Computed values

DFT-r2SCAN run on Co3Sn3Ge3IrTe6 [R-3] finished: bulk modulus B_0 = 85 GPa
DFT-r2SCAN run on Li2PdSi [P42/mmc] finished: bulk modulus B_0 = 91 GPa
r2SCAN+rVV10 run on In4SbP3 [P-4m2] finished: bulk modulus B_0 = 63 GPa
DFT-r2SCAN run on Sc2ZrN3 [P63/mmc] finished: bulk modulus B_0 = 228 GPa
DFT-r2SCAN run on Nb8MoC9 [I4/mmm] finished: bulk modulus B_0 = 312 GPa
DFT-r2SCAN run on ZnBe3Te4 [C2] finished: bulk modulus B_0 = 57 GPa
DFT-r2SCAN run on InGaHf2N2Cl2 [P-3] finished: bulk modulus B_0 = 34 GPa
DFT-r2SCAN run on Tl2La2GeSiO8 [P21] finished: bulk modulus B_0 = 100 GPa
DFT-r2SCAN run on Ti4GeSi7 [P-1] finished: bulk modulus B_0 = 132 GPa
DFT-r2SCAN run on Al3AsS3 [Cm] finished: bulk modulus B_0 = 46 GPa
DFT-r2SCAN run on ScV4C4H [I4/m] finished: bulk modulus B_0 = 226 GPa
DFT-r2SCAN run on BaMg2Si2O7 [C2/c] finished: bulk modulus B_0 = 70 GPa
r2SCAN+U run on V2SiO5 [Fddd] finished: bulk modulus B_0 = 200 GPa
r2SCAN+rVV10 run on K2NaInBi2 [Ibam] finished: bulk modulus B_0 = 19 GPa
r2SCAN+U run on CaCrO4 [I41/amd] finished: bulk modulus B_0 = 80 GPa [measured: bulk modulus = 103.7 GPa]
DFT-r2SCAN run on Fe4Co3Ni [Im-3m] finished: bulk modulus B_0 = 197 GPa
DFT-r2SCAN run on CaHf3N4 [Pm-3m] finished: bulk modulus B_0 = 242 GPa
DFT-r2SCAN run on Mo2CH [R-3m] finished: bulk modulus B_0 = 309 GPa
r2SCAN+rVV10 run on Cd2SiTe2Se2 [C2] finished: bulk modulus B_0 = 35 GPa
DFT-r2SCAN run on TlAgPa2N4 [P-3m1] finished: bulk modulus B_0 = 117 GPa
DFT-r2SCAN run on Li2CuVS4 [I-42m] finished: bulk modulus B_0 = 47 GPa
DFT-PBEsol run on Sc2SeS [R3m] finished: bulk modulus B_0 = 101 GPa
r2SCAN+rVV10 run on LiBa2InTe3 [P63mc] finished: bulk modulus B_0 = 29 GPa
DFT-r2SCAN run on Ba2HfNbO6 [Fm-3m] finished: bulk modulus B_0 = 176 GPa